Simulation summary

- Cu2HgSnTe4 (space group I-4): DFT-r2SCAN ρ 6.57 g/cm³, energy above the convex hull of competing phases 3 meV per atom, E_coh per atom 2.76 eV atom⁻¹, electronic DOS g(EF) 0.035 per eV per atom [lab value: Cu2HgSnTe4 (tetragonal, I-42m): density 6.66 g/cm³ (directly measured, not X-ray)]
- La2MnI (space group P-6m2): DFT-PBE calculated band gap 0.00 eV
- orthorhombic AgScSe₂ (space group Pccn): r²SCAN+rVV10 volume 22.3 A^3/atom
- rhombohedral K₂As (space group R-3m): DFT-HSE06 calculated smallest valence-to-conduction band separation at the same k-point 0.57 eV, ρ 2.48 g/cm³, energy above the convex hull of competing phases 24 meV per atom